Calculated properties

Within r2SCAN, interstitial H in Dy3Y2Pd2Pb in I4cm (remark: 4f moments left out) is found to have a binding energy (BE) of one additional H atom of 1.23 eV, a relaxation volume of one H interstitial of -0.3 Å³ and a net cell magnetic moment change ΔM for one added H atom of 0.00 μB.

Within r2SCAN, interstitial H in cubic Laves phase SrPd2 in Fd-3m is found to have a binding energy (BE) of one additional H atom of 0.20 eV, a relaxation volume of one H interstitial of 7.3 Å³ and a net cell magnetic moment change ΔM for one added H atom of 0.00 μB.

Within r2SCAN, interstitial H in CaLaNi4 in R-3m is found to have a binding energy (BE) of one additional H atom of 0.41 eV, a relaxation volume of one H interstitial of 5.3 Å³ and a net cell magnetic moment change ΔM for one added H atom of 0.00 μB.

Interstitial H in TbSc2ZrP4 in I4/mmm was studied in r2SCAN (remark: 4f moments left out), where its binding energy (BE) of one additional H atom equals -1.15 eV, its relaxation volume of one H interstitial equals 1.7 Å³ and its net cell magnetic moment change ΔM for one added H atom equals 0.00 μB.